Relaxed structures from a DFT study of SiH2I adsorbed on Si-terminated tetragonal MoSi2(112) precovered with 1.8 C6H6 per nm²

They can include metastable forms and reference structures, such as a clean host or a free molecule. Learned potentials proposed many of the starting structures, and made any amorphous part.

A slab (C18H20IMo32Si81), relaxed in rev-vdW-DF2 with the first 64 atoms held:
152
Lattice="12.8556 0 0 -0.0108 12.8556 0 0 0 25" pbc="T T F"
Si 0.033 0.033 6
Si 6.461 0.033 6
Si 3.244 3.247 6
Si 9.672 3.247 6
Si 0.028 6.461 6
Si 6.456 6.461 6
Si 3.239 9.675 6
Si 9.667 9.675 6
Si 4.03 0.817 6.673
Si 10.458 0.817 6.673
Si 0.814 4.031 6.673
Si 7.242 4.031 6.673
Si 4.025 7.245 6.673
Si 10.453 7.245 6.673
Si 0.808 10.459 6.673
Si 7.236 10.459 6.673
Mo 1.63 1.631 7.321
Mo 8.058 1.631 7.321
Mo 4.841 4.845 7.321
Mo 11.269 4.845 7.321
Mo 1.624 8.059 7.321
Mo 8.052 8.059 7.321
Mo 4.836 11.273 7.321
Mo 11.263 11.273 7.321
Si 5.657 2.445 7.968
Si 12.085 2.445 7.968
Si 2.44 5.659 7.968
Si 8.868 5.659 7.968
Si 5.652 8.873 7.968
Si 12.079 8.873 7.968
Si 2.435 12.087 7.968
Si 8.863 12.087 7.968
Si 0.015 0.015 8.641
Si 6.443 0.015 8.641
Si 3.226 3.229 8.641
Si 9.654 3.229 8.641
Si 0.01 6.443 8.641
Si 6.438 6.443 8.641
Si 3.221 9.657 8.641
Si 9.649 9.657 8.641
Mo 4.042 0.829 9.289
Mo 10.47 0.829 9.289
Mo 0.826 4.043 9.289
Mo 7.253 4.043 9.289
Mo 4.037 7.257 9.289
Mo 10.465 7.257 9.289
Mo 0.82 10.471 9.289
Mo 7.248 10.471 9.289
Si 1.642 1.643 9.937
Si 8.069 1.643 9.937
Si 4.853 4.857 9.937
Si 11.281 4.857 9.937
Si 1.636 8.071 9.937
Si 8.064 8.071 9.937
Si 4.847 11.285 9.937
Si 11.275 11.285 9.937
Si 5.639 2.427 10.609
Si 12.066 2.427 10.609
Si 2.422 5.641 10.609
Si 8.85 5.641 10.609
Si 5.633 8.855 10.609
Si 12.061 8.855 10.609
Si 2.417 12.069 10.609
Si 8.845 12.069 10.609
Mo 0.02 0.018 11.236
Mo 6.453 0.029 11.235
Mo 3.242 3.216 11.249
Mo 9.655 3.246 11.293
Mo 6.46 6.436 11.277
Mo 12.848 6.448 11.254
Mo 3.216 9.655 11.258
Mo 9.645 9.651 11.26
Si 4.021 0.811 11.873
Si 10.48 0.824 11.893
Si 0.812 4.015 11.894
Si 7.196 4.057 11.867
Si 4.018 7.241 11.854
Si 10.432 7.267 11.854
Si 0.817 10.448 11.875
Si 7.238 10.447 11.872
Si 8.095 1.569 12.616
Si 1.657 1.63 12.697
Si 11.281 4.84 12.7
Si 4.819 4.825 12.762
Si 1.624 8.068 12.755
Si 8.039 8.081 12.759
Si 4.859 11.286 12.762
Si 11.293 11.28 12.751
Mo 2.411 5.634 13.059
Mo 5.609 8.859 13.13
Mo 2.405 12.049 13.133
Mo 8.839 12.051 13.132
Mo 5.612 2.371 13.168
Mo 12.088 2.414 13.175
Mo 12.052 8.852 13.153
Mo 8.823 5.643 13.253
Si 0.127 0.088 13.833
Si 6.548 0.058 13.83
Si 6.308 6.51 13.816
Si 3.279 3.247 13.855
Si 9.844 3.224 13.94
Si 0.123 6.418 13.853
Si 3.229 9.691 13.872
Si 9.66 9.69 13.872
Si 7.525 3.481 14.25
Si 10.638 7.063 14.35
Si 3.838 7.237 14.443
Si 4.166 0.476 14.496
Si 10.618 0.465 14.503
Si 0.629 10.53 14.488
Si 7.091 10.503 14.474
Si 0.997 3.946 14.555
Si 8.113 6.172 15.588
H 7.612 7.502 16.087
C 4.595 0.091 16.444
C 3.565 6.693 16.374
C 6.727 10.921 16.425
C 0.297 10.967 16.439
C 11.024 0.133 16.456
C 1.556 4.502 16.467
C 3.938 5.263 16.547
C 3.021 4.267 16.6
H 5.001 5.023 16.643
H 7.588 5.142 16.561
C 6.015 0.439 16.669
C 12.446 0.485 16.671
C 1.219 5.93 16.702
C 2.13 6.93 16.674
C 5.301 10.573 16.664
C 11.731 10.617 16.691
C 4.319 11.497 16.667
C 10.749 11.542 16.695
C 0.568 12.409 16.654
C 6.992 12.362 16.651
H 6.27 1.492 16.814
H 12.698 1.54 16.804
H 3.36 3.244 16.793
H 5.059 9.519 16.825
H 3.286 11.184 16.836
H 1.605 12.73 16.778
H 8.027 12.684 16.782
H 4.237 7.363 16.939
H 1.806 7.957 16.867
H 11.486 9.566 16.862
H 9.719 11.227 16.873
H 3.906 0.739 17.013
H 10.335 0.796 17.006
H 0.185 6.163 16.956
H 0.996 10.315 16.992
H 7.421 10.264 16.976
H 0.967 3.837 17.12
I 10.427 6.752 17.099

A slab (C18H20IMo32Si81), relaxed in rev-vdW-DF2 with the first 64 atoms held:
152
Lattice="12.8556 0 0 -0.0108 12.8556 0 0 0 25" pbc="T T F"
Si 0.033 0.033 6
Si 6.461 0.033 6
Si 3.244 3.247 6
Si 9.672 3.247 6
Si 0.028 6.461 6
Si 6.456 6.461 6
Si 3.239 9.675 6
Si 9.667 9.675 6
Si 4.03 0.817 6.673
Si 10.458 0.817 6.673
Si 0.814 4.031 6.673
Si 7.242 4.031 6.673
Si 4.025 7.245 6.673
Si 10.453 7.245 6.673
Si 0.808 10.459 6.673
Si 7.236 10.459 6.673
Mo 1.63 1.631 7.321
Mo 8.058 1.631 7.321
Mo 4.841 4.845 7.321
Mo 11.269 4.845 7.321
Mo 1.624 8.059 7.321
Mo 8.052 8.059 7.321
Mo 4.836 11.273 7.321
Mo 11.263 11.273 7.321
Si 5.657 2.445 7.968
Si 12.085 2.445 7.968
Si 2.44 5.659 7.968
Si 8.868 5.659 7.968
Si 5.652 8.873 7.968
Si 12.079 8.873 7.968
Si 2.435 12.087 7.968
Si 8.863 12.087 7.968
Si 0.015 0.015 8.641
Si 6.443 0.015 8.641
Si 3.226 3.229 8.641
Si 9.654 3.229 8.641
Si 0.01 6.443 8.641
Si 6.438 6.443 8.641
Si 3.221 9.657 8.641
Si 9.649 9.657 8.641
Mo 4.042 0.829 9.289
Mo 10.47 0.829 9.289
Mo 0.826 4.043 9.289
Mo 7.253 4.043 9.289
Mo 4.037 7.257 9.289
Mo 10.465 7.257 9.289
Mo 0.82 10.471 9.289
Mo 7.248 10.471 9.289
Si 1.642 1.643 9.937
Si 8.069 1.643 9.937
Si 4.853 4.857 9.937
Si 11.281 4.857 9.937
Si 1.636 8.071 9.937
Si 8.064 8.071 9.937
Si 4.847 11.285 9.937
Si 11.275 11.285 9.937
Si 5.639 2.427 10.609
Si 12.066 2.427 10.609
Si 2.422 5.641 10.609
Si 8.85 5.641 10.609
Si 5.633 8.855 10.609
Si 12.061 8.855 10.609
Si 2.417 12.069 10.609
Si 8.845 12.069 10.609
Mo 0.015 0.014 11.25
Mo 6.444 0.018 11.23
Mo 6.441 6.446 11.23
Mo 0.01 6.455 11.233
Mo 3.222 3.222 11.261
Mo 9.651 3.223 11.264
Mo 3.218 9.655 11.253
Mo 9.652 9.654 11.271
Si 0.796 10.459 11.847
Si 4.021 0.822 11.872
Si 10.455 0.815 11.874
Si 0.822 4.02 11.876
Si 7.248 4.022 11.878
Si 4.019 7.245 11.873
Si 10.44 7.249 11.875
Si 7.236 10.447 11.877
Si 8.061 1.642 12.717
Si 1.647 8.056 12.706
Si 8.068 8.071 12.749
Si 1.634 1.635 12.78
Si 4.854 4.854 12.751
Si 11.29 4.858 12.762
Si 4.847 11.295 12.756
Si 11.252 11.286 12.761
Mo 5.628 2.415 13.135
Mo 12.062 2.425 13.132
Mo 2.41 5.63 13.134
Mo 8.834 5.627 13.135
Mo 5.622 8.836 13.129
Mo 8.818 12.066 13.136
Mo 12.047 8.834 13.171
Mo 2.404 12.05 13.152
Si 0.038 0.065 13.848
Si 6.51 0.1 13.819
Si 0.089 6.505 13.817
Si 6.515 6.517 13.811
Si 3.248 3.259 13.877
Si 9.68 3.269 13.877
Si 3.301 9.64 13.866
Si 9.663 9.695 13.88
Si 0.868 10.334 14.287
Si 10.432 0.799 14.438
Si 4.098 0.664 14.471
Si 0.622 4.115 14.493
Si 7.028 4.115 14.484
Si 4.125 7.011 14.48
Si 10.538 7.001 14.487
Si 6.979 10.564 14.482
C 4.518 0.261 16.414
C 0.253 4.593 16.434
C 6.652 4.57 16.435
C 10.978 6.639 16.433
C 4.562 6.66 16.436
C 6.551 10.981 16.428
C 5.957 0.531 16.645
C 0.53 6.037 16.623
C 6.957 6.005 16.635
C 5.996 6.966 16.637
C 12.405 6.979 16.633
C 5.101 10.709 16.634
C 4.168 11.685 16.633
Si 10.734 0.354 16.737
C 5.216 4.27 16.678
C 11.68 4.264 16.679
C 4.262 5.223 16.68
C 10.705 5.197 16.676
H 1.568 6.357 16.74
C 6.882 12.403 16.66
H 6.277 1.566 16.791
H 8.001 6.302 16.755
H 6.292 8.01 16.757
H 12.669 8.033 16.75
H 4.791 9.674 16.792
H 3.115 11.433 16.784
H 7.93 12.665 16.825
H 4.928 3.232 16.852
H 11.429 3.219 16.866
H 3.223 4.936 16.854
H 9.673 4.889 16.855
H 3.857 0.941 16.979
H 0.935 3.941 17.005
H 7.329 3.907 17.002
H 3.896 7.337 16.999
H 10.302 7.307 16.993
H 7.202 10.298 17.001
H 10.382 11.785 17.051
I 0.278 0.584 17.445
H 9.96 1.222 17.688

A slab (C18H20IMo32Si81), relaxed in rev-vdW-DF2 with the first 64 atoms held:
152
Lattice="12.8556 0 0 -0.0108 12.8556 0 0 0 25" pbc="T T F"
Si 0.033 0.033 6
Si 6.461 0.033 6
Si 3.244 3.247 6
Si 9.672 3.247 6
Si 0.028 6.461 6
Si 6.456 6.461 6
Si 3.239 9.675 6
Si 9.667 9.675 6
Si 4.03 0.817 6.673
Si 10.458 0.817 6.673
Si 0.814 4.031 6.673
Si 7.242 4.031 6.673
Si 4.025 7.245 6.673
Si 10.453 7.245 6.673
Si 0.808 10.459 6.673
Si 7.236 10.459 6.673
Mo 1.63 1.631 7.321
Mo 8.058 1.631 7.321
Mo 4.841 4.845 7.321
Mo 11.269 4.845 7.321
Mo 1.624 8.059 7.321
Mo 8.052 8.059 7.321
Mo 4.836 11.273 7.321
Mo 11.263 11.273 7.321
Si 5.657 2.445 7.968
Si 12.085 2.445 7.968
Si 2.44 5.659 7.968
Si 8.868 5.659 7.968
Si 5.652 8.873 7.968
Si 12.079 8.873 7.968
Si 2.435 12.087 7.968
Si 8.863 12.087 7.968
Si 0.015 0.015 8.641
Si 6.443 0.015 8.641
Si 3.226 3.229 8.641
Si 9.654 3.229 8.641
Si 0.01 6.443 8.641
Si 6.438 6.443 8.641
Si 3.221 9.657 8.641
Si 9.649 9.657 8.641
Mo 4.042 0.829 9.289
Mo 10.47 0.829 9.289
Mo 0.826 4.043 9.289
Mo 7.253 4.043 9.289
Mo 4.037 7.257 9.289
Mo 10.465 7.257 9.289
Mo 0.82 10.471 9.289
Mo 7.248 10.471 9.289
Si 1.642 1.643 9.937
Si 8.069 1.643 9.937
Si 4.853 4.857 9.937
Si 11.281 4.857 9.937
Si 1.636 8.071 9.937
Si 8.064 8.071 9.937
Si 4.847 11.285 9.937
Si 11.275 11.285 9.937
Si 5.639 2.427 10.609
Si 12.066 2.427 10.609
Si 2.422 5.641 10.609
Si 8.85 5.641 10.609
Si 5.633 8.855 10.609
Si 12.061 8.855 10.609
Si 2.417 12.069 10.609
Si 8.845 12.069 10.609
Mo 0.017 0.018 11.23
Mo 6.445 0.016 11.229
Mo 0.021 6.444 11.231
Mo 3.223 3.234 11.268
Mo 9.649 3.226 11.263
Mo 6.436 6.443 11.255
Mo 3.219 9.654 11.254
Mo 9.641 9.652 11.262
Si 4.026 7.233 11.845
Si 4.02 0.816 11.875
Si 10.45 0.823 11.878
Si 0.816 4.02 11.874
Si 7.239 4.029 11.875
Si 10.441 7.252 11.877
Si 7.24 10.45 11.873
Si 0.808 10.454 11.873
Si 1.642 1.648 12.74
Si 8.068 1.633 12.713
Si 1.62 8.083 12.702
Si 4.846 4.83 12.762
Si 11.284 4.865 12.763
Si 8.056 8.062 12.783
Si 4.858 11.288 12.762
Si 11.273 11.287 12.753
Mo 5.634 2.4 13.131
Mo 12.055 2.412 13.136
Mo 8.851 5.633 13.134
Mo 12.051 8.842 13.134
Mo 2.397 12.061 13.129
Mo 8.832 12.06 13.135
Mo 2.4 5.627 13.164
Mo 5.614 8.843 13.156
Si 0.09 0.094 13.812
Si 6.522 0.09 13.822
Si 0.077 6.517 13.815
Si 6.487 6.452 13.844
Si 3.262 3.241 13.886
Si 9.699 3.251 13.877
Si 3.201 9.742 13.867
Si 9.681 9.682 13.875
Si 3.888 7.309 14.284
Si 7.245 3.953 14.447
Si 4.111 0.599 14.481
Si 10.544 0.604 14.484
Si 0.603 4.097 14.49
Si 10.557 7.035 14.488
Si 7.062 10.546 14.469
Si 0.576 10.558 14.48
C 4.539 0.163 16.422
C 10.999 0.234 16.434
C 0.237 4.558 16.434
C 11.032 6.678 16.433
C 0.221 10.998 16.435
C 6.663 10.973 16.411
C 5.963 0.495 16.641
C 12.434 0.538 16.634
C 0.567 5.987 16.625
C 12.476 6.963 16.617
C 5.231 10.637 16.633
C 4.256 11.571 16.631
C 0.528 12.432 16.635
C 6.935 12.413 16.629
C 11.652 4.279 16.685
C 10.716 5.249 16.689
H 1.621 6.259 16.736
H 12.79 8.003 16.727
C 11.64 10.699 16.678
C 10.687 11.654 16.678
H 6.222 1.544 16.794
H 12.733 1.581 16.754
Si 6.99 4.353 16.762
H 4.976 9.585 16.787
H 3.221 11.26 16.79
H 9.648 11.368 16.85
H 1.572 12.728 16.757
H 7.97 12.734 16.767
H 11.349 3.246 16.869
H 9.674 4.989 16.885
H 11.352 9.66 16.851
H 3.865 0.82 16.998
H 10.336 0.912 17.001
H 0.91 3.889 16.998
H 10.382 7.362 17.005
H 0.898 10.333 16.999
H 7.343 10.316 16.98
H 7.444 5.713 17.197
I 4.56 4.31 17.367
H 7.637 3.346 17.67

A slab (C18H18Mo32Si80), relaxed in rev-vdW-DF2 with the first 64 atoms held:
148
Lattice="12.8556 0 0 -0.0108 12.8556 0 0 0 25" pbc="T T F"
Si 0.033 0.033 6
Si 6.461 0.033 6
Si 3.244 3.247 6
Si 9.672 3.247 6
Si 0.028 6.461 6
Si 6.456 6.461 6
Si 3.239 9.675 6
Si 9.667 9.675 6
Si 4.03 0.817 6.673
Si 10.458 0.817 6.673
Si 0.814 4.031 6.673
Si 7.242 4.031 6.673
Si 4.025 7.245 6.673
Si 10.453 7.245 6.673
Si 0.808 10.459 6.673
Si 7.236 10.459 6.673
Mo 1.63 1.631 7.321
Mo 8.058 1.631 7.321
Mo 4.841 4.845 7.321
Mo 11.269 4.845 7.321
Mo 1.624 8.059 7.321
Mo 8.052 8.059 7.321
Mo 4.836 11.273 7.321
Mo 11.263 11.273 7.321
Si 5.657 2.445 7.968
Si 12.085 2.445 7.968
Si 2.44 5.659 7.968
Si 8.868 5.659 7.968
Si 5.652 8.873 7.968
Si 12.079 8.873 7.968
Si 2.435 12.087 7.968
Si 8.863 12.087 7.968
Si 0.015 0.015 8.641
Si 6.443 0.015 8.641
Si 3.226 3.229 8.641
Si 9.654 3.229 8.641
Si 0.01 6.443 8.641
Si 6.438 6.443 8.641
Si 3.221 9.657 8.641
Si 9.649 9.657 8.641
Mo 4.042 0.829 9.289
Mo 10.47 0.829 9.289
Mo 0.826 4.043 9.289
Mo 7.253 4.043 9.289
Mo 4.037 7.257 9.289
Mo 10.465 7.257 9.289
Mo 0.82 10.471 9.289
Mo 7.248 10.471 9.289
Si 1.642 1.643 9.937
Si 8.069 1.643 9.937
Si 4.853 4.857 9.937
Si 11.281 4.857 9.937
Si 1.636 8.071 9.937
Si 8.064 8.071 9.937
Si 4.847 11.285 9.937
Si 11.275 11.285 9.937
Si 5.639 2.427 10.609
Si 12.066 2.427 10.609
Si 2.422 5.641 10.609
Si 8.85 5.641 10.609
Si 5.633 8.855 10.609
Si 12.061 8.855 10.609
Si 2.417 12.069 10.609
Si 8.845 12.069 10.609
Mo 0.018 0.021 11.234
Mo 6.448 0.026 11.235
Mo -0.003 6.449 11.242
Mo 3.239 3.217 11.252
Mo 9.656 3.235 11.27
Mo 6.446 6.442 11.267
Mo 3.217 9.655 11.262
Mo 9.646 9.653 11.255
Si 7.221 4.038 11.85
Si 10.452 7.237 11.844
Si 4.022 0.82 11.871
Si 10.465 0.823 11.881
Si 0.801 4.02 11.888
Si 4.025 7.245 11.859
Si 0.814 10.449 11.872
Si 7.235 10.448 11.875
Si 1.648 1.637 12.705
Si 8.085 1.627 12.7
Si 11.272 4.84 12.743
Si 4.851 11.281 12.747
Si 11.286 11.283 12.75
Si 4.831 4.862 12.78
Si 1.628 8.064 12.776
Si 8.037 8.071 12.757
Mo 2.408 5.635 13.056
Mo 2.404 12.055 13.134
Mo 8.831 12.058 13.133
Mo 5.622 2.397 13.175
Mo 12.075 2.413 13.167
Mo 8.83 5.623 13.186
Mo 12.043 8.848 13.164
Mo 5.61 8.851 13.153
Si 0.11 0.095 13.822
Si 6.527 0.072 13.815
Si 0.077 6.441 13.837
Si 9.744 3.198 13.882
Si 3.258 3.264 13.852
Si 6.428 6.488 13.871
Si 3.228 9.694 13.879
Si 9.624 9.726 13.864
Si 7.329 3.83 14.295
Si 10.373 7.285 14.287
Si 3.85 7.221 14.434
Si 4.14 0.521 14.492
Si 10.582 0.529 14.488
Si 0.916 4.024 14.526
Si 7.017 10.55 14.489
Si 0.622 10.557 14.476
C 4.564 0.162 16.444
C 10.99 0.162 16.441
C 3.424 6.754 16.374
C 0.261 10.985 16.428
C 6.69 10.988 16.442
C 1.394 4.592 16.457
C 3.778 5.331 16.612
C 1.052 6.029 16.639
C 1.979 7.017 16.603
C 0.532 12.428 16.641
C 5.986 0.51 16.662
C 12.413 0.507 16.658
C 2.849 4.347 16.659
H 1.664 8.055 16.738
C 5.264 10.646 16.695
C 11.691 10.642 16.675
C 4.285 11.573 16.689
C 10.712 11.571 16.676
C 6.96 12.431 16.652
H 6.244 1.565 16.788
H 12.671 1.562 16.789
H 4.834 5.084 16.75
H 0.008 6.282 16.844
H 11.442 9.59 16.837
H 9.68 11.26 16.845
H 1.57 12.747 16.763
H 7.997 12.752 16.776
H 3.167 3.323 16.877
H 4.07 7.444 16.944
H 5.018 9.595 16.868
H 3.252 11.264 16.863
H 3.877 0.822 17.001
H 10.304 0.822 16.998
H 0.955 10.337 16.991
H 7.386 10.335 16.994
H 0.771 3.939 17.09
